First-principles data

HSE gives In on Si's site with added H near the interface of SiO2 on Si0.75Ge0.25(001) strained to Si (3.5 Å into the Si0.75Ge0.25 from interface 1) (remark: one site in one model; not checked against measurements) an energy required to remove the H atom to a free neutral atom at fixed defect charge 0 of 2.29 eV, an energy gain upon attaching an isolated hydrogen atom with the electron chemical potential at the VBM of Si0.75Ge0.25 of 2.25 eV, an energy gain on capture of a neutral H atom from vacuum (Fermi level at the centre of the Si0.75Ge0.25 gap, positive if exothermic) of 1.79 eV and an energy released on binding a free H atom with the Fermi level at the bottom of the Si0.75Ge0.25 conduction band of 1.33 eV.
r²SCAN predicts that substitutional C on an O site with added H near the amorphous Al2O3/amorphous In3GaZn2O8 interface (0.3 Å into the amorphous Al2O3 from interface 1) (remark: one site in one model; includes a wider rearrangement of the stack; not checked against measurements) has an energy required to remove the H atom to a free neutral atom at fixed defect charge +4 of 2.41 eV, an energy required to remove the H atom to a free neutral atom at fixed defect charge +2 of 2.46 eV and an energy required to remove the H atom to a free neutral atom at fixed defect charge 0 of 2.69 eV.
HSE predicts that a complex of hydrogen with silicon-site indium close to where Si3N4 meets (001)-oriented Si (3.9 Å into the Si from interface 1) (remark: one site in one model; not checked against measurements) has an energy required to remove the H atom to a free neutral atom at fixed defect charge 0 of 3.17 eV, an Eb vs. free H atom (EF = EV of Si, positive if bound) of 2.75 eV, an energy gained on binding a free hydrogen atom when the Fermi level lies at silicon mid-gap of 2.78 eV and an energy required to remove H as a free atom with EF at the bottom of the Si conduction band of 2.22 eV.
HSE predicts that C on Ga's site with added H near the interface of Al2O3 on GaN(0001) (1.3 Å into the GaN from interface 1, the Ga face, (0001), of GaN against Al2O3) (remark: one site in one model; includes a wider rearrangement of the stack; the passivant doesn't stay bonded at the defect; not checked against measurements) has an energy required to remove the H atom to a free neutral atom at fixed defect charge -2 of 3.94 eV.
HSE gives a complex of hydrogen with silicon-site nitrogen close to where HfO2 meets (001)-oriented Si (1.8 Å into the Si from interface 1, the upper (001) face of Si against HfO2) (remark: one site in one model; includes a wider rearrangement of the stack; its rebonding leaves an atom further out short of a bond; its depth differs with its charge; not checked against measurements) an energy required to remove the H atom to a free neutral atom at fixed defect charge -2 of 4.15 eV.
HISS predicts that substitutional N on an O site with added H near the amorphous HfO2/amorphous In3GaZn2O8 interface (0.5 Å into the amorphous In3GaZn2O8 from interface 1) (remark: one site in one model; includes a wider rearrangement of the stack; not checked against measurements) has an energy released on binding a free H atom, with the Fermi level at the conduction-band minimum of amorphous In3GaZn2O8 of 4.05 eV.
HISS gives substitutional C on an O site with added H near the amorphous HfO2/amorphous InGa3Zn2O8 interface (1.9 Å into the amorphous InGa3Zn2O8 from interface 1) (remark: one site in one model; includes a wider rearrangement of the stack; not checked against measurements) an energy required to remove the H atom to a free neutral atom at fixed defect charge +1 of 4.01 eV, an energy required to remove the H atom to a free neutral atom at fixed defect charge 0 of 2.58 eV and an energy required to remove the H atom to a free neutral atom at fixed defect charge -1 of 4.79 eV.
HISS gives a dangling bond on twofold Al-coordinated O with H added near the interface between amorphous Al2O3 and a MoS2 monolayer (1.3 Å into the amorphous Al2O3 from interface 1) (remark: one site in one model; a lower structure may be missing; not checked against measurements) an energy required to remove the H atom to a free neutral atom at fixed defect charge 0 of 5.11 eV.
r²SCAN gives an O vacancy with added H near the interface of orthorhombic Hf0.5Zr0.5O2(100) on amorphous SiO2 (1.8 Å into the orthorhombic Hf0.5Zr0.5O2 from interface 2) (remark: one site in one model; not checked against measurements) an energy required to remove the H atom to a free neutral atom at fixed defect charge +1 of 3.69 eV, an energy required to remove the H atom to a free neutral atom at fixed defect charge 0 of 2.96 eV, an energy required to remove the H atom to a free neutral atom at fixed defect charge -1 of 3.06 eV and a binding energy (positive if bound) relative to a free H atom (Fermi level at the CBM of orthorhombic Hf0.5Zr0.5O2) of 2.70 eV.
r²SCAN predicts that C_Si–H complex near the SiO2/4H-SiC(11-20) interface (2.3 Å into the 4H-SiC from interface 1) (remark: one site in one model; its depth differs with its charge; not checked against measurements) has an energy required to remove the H atom to a free neutral atom at fixed defect charge +1 of 3.53 eV and an E_bind relative to an isolated H atom (Fermi energy at the 4H-SiC VBM, positive for exothermic binding) of 3.02 eV.
r²SCAN predicts that an N vacancy with added H near the interface of Si3N4 on the polar faces of GaN (1.4 Å into the GaN from interface 1, the Ga face, (0001), of GaN against Si3N4) (remark: one site in one model; the passivant doesn't stay bonded at the defect; its depth differs with its charge; not checked against measurements) has an energy required to remove the H atom to a free neutral atom at fixed defect charge +2 of 4.07 eV, an energy gain upon attaching an isolated hydrogen atom with the electron chemical potential at the VBM of GaN of 3.93 eV and an energy gain on capture of a neutral H atom from vacuum (Fermi level at the centre of the GaN gap, positive if exothermic) of 2.75 eV.
HSE predicts that substitutional Zn on an In site with added H near the amorphous HfO2/amorphous In2O3 interface (3.1 Å into the amorphous In2O3 from interface 1) (remark: one site in one model; includes a wider rearrangement of the stack; not checked against measurements) has an energy required to remove the H atom to a free neutral atom at fixed defect charge +2 of 5.56 eV, a hydrogen binding energy (positive when bound, relative to the free atom) for EF at the top of the valence band of amorphous In2O3 of 5.56 eV and a H binding energy with EF at midgap of a-In2O3 (free-atom reference, positive = bound) of 5.11 eV.
HSE predicts that As on Ga's site with added H near the interface of Al2O3 on cation-terminated In0.5Ga0.5As(001) (0.6 Å into the In0.5Ga0.5As from interface 1, the upper cation-terminated (001) face of In0.5Ga0.5As against Al2O3) (remark: one site in one model; the passivant doesn't stay bonded at the defect; includes a wider rearrangement of the stack; not checked against measurements) has an energy required to remove the H atom to a free neutral atom at fixed defect charge +1 of 2.68 eV, an energy gain upon attaching an isolated hydrogen atom with the electron chemical potential at the VBM of In0.5Ga0.5As of 2.16 eV, an energy gain on capture of a neutral H atom from vacuum (Fermi level at the centre of the In0.5Ga0.5As gap, positive if exothermic) of 2.42 eV and an energy released on binding a free H atom with the Fermi level at the bottom of the In0.5Ga0.5As conduction band of 2.42 eV.
HSE gives H at an O vacancy near the interface of a Hf0.5Zr0.5O2/SiO2 stack on Si(001) (0.1 Å into the amorphous Hf0.5Zr0.5O2 from interface 2, the first interface of SiO2 with Hf0.5Zr0.5O2) (remark: one site in one model; the passivant doesn't stay bonded at the defect; includes a wider rearrangement of the stack; its depth differs with its charge; not checked against measurements) an energy required to remove the H atom to a free neutral atom at fixed defect charge 0 of 1.56 eV and an energy required to remove the H atom to a free neutral atom at fixed defect charge -1 of 1.69 eV.
r²SCAN predicts that O vacancy with added H near the amorphous HfO2/amorphous SiO2 interface (model 2) (1.0 Å into the amorphous HfO2 from interface 1) (remark: one site in one model; not checked against measurements) has an energy required to remove the H atom to a free neutral atom at fixed defect charge +1 of 3.84 eV and an energy released on binding a free H atom, with the Fermi level at the conduction-band minimum of amorphous HfO2 of 2.51 eV.
HISS gives a Ga vacancy with added H near the interface of amorphous HfO2 on amorphous InGaZnO4 (1.0 Å into the amorphous InGaZnO4 from interface 1) (remark: one site in one model; includes a wider rearrangement of the stack; an unsure charge correction; not checked against measurements) an energy required to remove the H atom to a free neutral atom at fixed defect charge +3 of 4.93 eV and an energy required to remove the H atom to a free neutral atom at fixed defect charge +2 of 4.59 eV.
r²SCAN gives C on O's site with added H near the interface of amorphous Al2O3 on amorphous InGa3Zn2O8 (1.0 Å into the amorphous InGa3Zn2O8 from interface 1) (remark: one site in one model; a nearby site is lower; a lower state of another sort isn't counted; includes a wider rearrangement of the stack; an unsure charge correction; the passivant doesn't stay bonded at the defect; not checked against measurements) an energy required to remove the H atom to a free neutral atom at fixed defect charge +4 of 2.70 eV.
HISS gives (V_N + H) near the interface of polar-oriented GaN with overlying SiO2 (1.3 Å into the GaN from interface 1, the Ga face, (0001), of GaN against SiO2) (remark: one site in one model; the passivant doesn't stay bonded at the defect; includes a wider rearrangement of the stack; not checked against measurements) an energy required to remove the H atom to a free neutral atom at fixed defect charge -2 of 3.26 eV.
HSE predicts that V_O–H complex near the a-SiO2/a-InGaZnO4 interface (5.6 Å into the amorphous SiO2 from interface 2) (remark: one site in one model; the passivant doesn't stay bonded at the defect; not checked against measurements) has a hydrogen binding energy (positive when bound, relative to the free atom) for EF at the top of the valence band of amorphous InGaZnO4 of 3.78 eV and a H binding energy with EF at midgap of a-InGaZnO4 (free-atom reference, positive = bound) of 2.47 eV.
r²SCAN gives V_O–H complex near the a-HfO2/a-Al2O3 interface (1.9 Å into the amorphous HfO2 from interface 1) (remark: one site in one model; the defect moves or rebonds away from this site; a lower structure may be missing; the passivant doesn't stay bonded at the defect; a nearby site is lower; a lower state of another sort isn't counted; includes a wider rearrangement of the stack; its depth differs with its charge; not checked against measurements) an energy required to remove the H atom to a free neutral atom at fixed defect charge +2 of -0.81 eV.
HSE gives an O vacancy with added H near the interface of SiO2 on Si(001) (1.1 Å into the amorphous SiO2 from interface 1) (remark: one site in one model; not checked against measurements) an energy required to remove the H atom to a free neutral atom at fixed defect charge +1 of 4.16 eV, an energy required to remove the H atom to a free neutral atom at fixed defect charge 0 of 0.85 eV, an Eb vs. free H atom (EF = EV of Si, positive if bound) of 2.25 eV, an energy gained on binding a free hydrogen atom when the Fermi level lies at silicon mid-gap of 1.69 eV and an energy required to remove H as a free atom with EF at the bottom of the Si conduction band of 1.12 eV.
r²SCAN+rVV10 gives H at an O vacancy near the interface of amorphous Al2O3 with SnO(001) (2.7 Å into the SnO from interface 1) (remark: one site in one model; includes a wider rearrangement of the stack; the passivant doesn't stay bonded at the defect; not checked against measurements) an energy required to remove the H atom to a free neutral atom at fixed defect charge +2 of 2.17 eV.
HSE predicts that a Si vacancy with added H near the interface of Si4O5N2 on Si(001) (1.0 Å into the Si from interface 1) (remark: one site in one model; the passivant doesn't stay bonded at the defect; the defect moves or rebonds away from this site; not checked against measurements) has an energy required to remove the H atom to a free neutral atom at fixed defect charge +1 of 3.54 eV, an Eb vs. free H atom (EF = EV of Si, positive if bound) of 3.54 eV and an energy gained on binding a free hydrogen atom when the Fermi level lies at silicon mid-gap of 3.38 eV.
HISS predicts that substitutional N on an O site with added H near the amorphous HfO2/amorphous InGaZn4O7 interface (0.5 Å into the amorphous InGaZn4O7 from interface 1) (remark: one site in one model; the defect moves or rebonds away from this site; its depth differs with its charge; the passivant doesn't stay bonded at the defect; includes a wider rearrangement of the stack; not checked against measurements) has a hydrogen binding energy (positive when bound, relative to the free atom) for EF at the top of the valence band of amorphous InGaZn4O7 of 5.22 eV and a H binding energy with EF at midgap of a-InGaZn4O7 (free-atom reference, positive = bound) of 3.52 eV.